Calculated properties

r²SCAN on HSE06 geometries predicts that S on O's site next to interstitial Cu in monoclinic HfO2 in P21/c (charge +2, spin 1/2, on the O site with 3 Hf at a mean 2.08 Å, about C1 symmetry, nucleus: O with 1 Cu at 1.93 Å and 3 Hf at 2.12 to 2.26 Å, 1.93 Å from the atom with the most spin) has a quadrupole coupling eQVzz/h of ¹⁷O of -3.76 MHz and a net spin on the atom (in its Voronoi cell) of 0.089 electrons.

r²SCAN on HSE06 geometries predicts that the complex formed by nitrogen replacing oxygen and fluorine replacing oxygen (N_{O}–F_{O}) in theta-Al2O3 in C2/m (charge +1, spin 1/2, on the O site with 3 Al at a mean 1.83 Å and the O site with 3 Al at a mean 1.79 Å, about C1 symmetry, nucleus: O with 3 Al at 1.76 to 1.89 Å, 2.72 Å from the atom with the most spin) has a quadrupole coupling eQVzz/h of ¹⁷O of 3.14 MHz and a net spin on the atom (in its Voronoi cell) of 0.016 electrons.

r²SCAN on HSE06 geometries gives the complex formed by the oxygen self-interstitial and hafnium replacing zirconium (O_{i}–Hf_{Zr}) in baddeleyite (ZrO2) (charge +1, spin 1/2, about C1 symmetry, nucleus: O with 1 Hf at 2.05 Å, 2 Zr at 2.09 to 2.15 Å and 1 O at 2.32 Å, 2.32 Å from the atom with the most spin) (remark: this charge is never the stable one) a quadrupole coupling eQVzz/h of ¹⁷O of 1.12 MHz and a net spin on the atom (in its Voronoi cell) of 0.105 electrons.